The (001) surface of CoNiSi2 [P21] (4.4 Å film) was studied in DFT-PBEsol, where its work function Φ equals 4.81 eV.
Within PW91, chlorine substituting for boron (Cl_{B}) (site 3 of 3) in ω-B2W (4.17% Cl doping) is found to have a N(E) within ~0.4 eV of EF of 0.321 states/eV per atom.
Within PBE+D3, orthorhombic ordered In0.2Ga0.4Al0.4Sb [Imm2] (remark: doubtful: it includes the strain energy of another functional's geometry) is found to have a formation energy of -0.16 eV atom⁻¹.
The (010) surface of SnSiO4 [Cmmm] (9.8 Å film) was studied in DFT-PBE, where its ionization potential (IP) equals 6.98 eV.
The (10-10) surface plane of hexagonal ordered Si0.5Ge0.5 [P63mc] (10.2 Å film with H-terminated surfaces) was studied in DFT-PBE, where its electron affinity (EA) equals 3.66 eV.
The (0001) surface plane of beta-N4Si3 (slab thickness = 5.8 Å) was studied in DFT-PBEsol, where its average nearest-neighbor distance equals 1.665 Å, its slab thickness d between the centres of the outermost atoms equals 4.837 Å and its shortest interatomic contact equals 1.614 Å.
orthorhombic AsAuK2 [Cmcm] was studied in DFT-PBEsol, where its elastic Debye temperature θD equals 160.2 K.
A neutral hydrogen interstitial defect (H_{i}) in monoclinic C7Mo2W5 [Cm] (42-atom cell, chemical potentials of the pure elements) was studied in DFT-r2SCAN, where its E_form equals 0.62 eV.
The (010) surface of ThWB4 [Cmmm] (9.6 Å film) was studied in r²SCAN+SOC (remark: doubtful: it includes the strain energy of another functional's geometry), where its surface energy equals 2.33 J/m2.
Within DFT-PBEsol, hcp Zn [P63/mmc] is found to have a N(E) within ~0.2 eV of EF of 0.180 states/eV per atom and an avg. Fermi velocity vF of 14.64 10⁵ m/s.
Within DFT-PBEsol, tetragonal NbP [I41md] is found to have a calculated E_gap (HOMO-LUMO) of 0.000 eV.
Within DFT-PBE, a (001) surface slab of Au2Nb3 (~8 Å thick, outermost Au replaced by Zn) is found to have a work function Φ of 4.42 eV.
The (001) surface plane of bcc Fe [Im-3m] (slab thickness = 7.0 Å) was studied in DFT-PBE, where its net magnetic moment μ equals 2.61 μB/atom.
kappa-Fe3AlC [Pm-3m] was studied in DFT-r2SCAN (remark: doubtful), where its bulk modulus B0 equals 174 GPa.
Within DFT-PBE, the (11-20) surface plane of trigonal Ge2SeSnTe2 [P3m1] (slab thickness = 4.2 Å) is found to have an ionization potential (IP) of 4.51 eV.
Within DFT-r2SCAN, the (100) surface plane of anhydrite (CaO4S) (slab thickness = 7.0 Å) is found to have a surface energy of 0.34 J/m2.
Within PBE0, NaLi3S2 [Fd-3m] is found to have a calculated largest gap near EF of 5.110 eV and a calculated E_gap (HOMO-LUMO) of 5.110 eV.
monoclinic CoIrSi2 [P21] was studied in PET-OMat-S (machine-learned potential), where its bulk modulus B0 equals 234 GPa.
monoclinic ordered W0.5Mo0.5S1.75Se0.25 [Pm] was studied in PBE+D3(BJ), where its mean interatomic distance between molybdenum and its 6 nearest neighbouring atoms equals 2.424 Å.
hexagonal Br3CsMg [P63/mmc] was studied in PET-MAD-S 1.6+D3(BJ) (machine-learned potential), where its highest zone-center phonon frequency of the computed cell equals 337.4 1/cm.
A 2D sheet of CdCl2-type Cl2Co [R-3m] (layer count 3) was studied in WC, where its maximum atom-resolved spin moment equals 2.445 μB.
Al substituting for Sn (site 1 of 3) in CuSn3O4 [P4mm] (1 in 12) was studied in rev-vdW-DF2, where its N(E) within ~0.4 eV of EF equals 0.116 states/eV per atom.
A (110) surface slab of Cu (~11 Å thick, outermost Cu replaced by Sb) was studied in DFT-r2SCAN, where its work function Φ equals 4.06 eV.
tetragonal AgCuNi4Sn2 [P4/mmm] was studied in DFT (LDA) (remark: doubtful: it includes the strain energy of another functional's geometry), where its formation energy equals -0.08 eV atom⁻¹.
The (010) surface plane of monoclinic ordered Ga0.75Al0.25N [C2/m] (slab thickness = 7.5 Å) was studied in DFT (LDA) (remark: doubtful: it includes the strain energy of another functional's geometry), where its surface energy equals 2.57 J/m2.
A neutral Se-on-S antisite in Pb4SSe3 [P4/mmm] (32-atom cell, from the pure elements) was studied in DFT-PBEsol, where its E_form equals -0.04 eV.
A neutral tellurium-on-bismuth antisite (Te_{Bi}) in trigonal Bi2Pb2Te5 [P-3m1] (36-atom cell, chemical potentials of the pure elements) was studied in DFT (LDA) (remark: doubtful: it includes the strain energy of another functional's geometry), where its E_form equals 1.07 eV.
Nitrogen substituting for oxygen (N_{O}) (site 6 of 6) in trigonal ordered Mg0.5Zn0.5O [P3m1] (1 of 18 replaced) was studied in DFT-PBEsol (remark: doubtful: the moment doesn't fit the electron count, so bands are partly filled on this k-mesh), where its calculated largest gap near EF equals 1.171 eV and its calculated E_gap (HOMO-LUMO) equals 0.000 eV. When Mg0.5Zn0.5O (alloy) is measured, the band gap is 4.5 eV (film).
Within HSE06@PBE, the (001) surface of PbSeO3 [P21/m] (6.4 Å film) is found to have an electron affinity (EA) of 2.00 eV.
Antimony substituting for selenium (Sb_{Se}) in rhombohedral CdPbSeTe [R3m] (1 of 7 replaced) was studied in DFT (LDA) (remark: doubtful: it includes the strain energy of another functional's geometry), where its substitutional energy equals 1.26 eV.
The (10-10) surface plane of 2H-SeZn (slab thickness = 7.0 Å) was studied in DFT (LDA), where its electron affinity (EA) equals 4.18 eV. Measurements on SeZn (F-43m) find an electron affinity of 4.09 eV (approximate value).
Within DFT-PBEsol, tantalum substituting for zirconium (Ta_{Zr}) in tetragonal F6VZr [I4/mmm] (1 of 4 replaced) is found to have a cell spin magnetic moment of 1 μB and a maximum atom-resolved spin moment of 2.058 μB.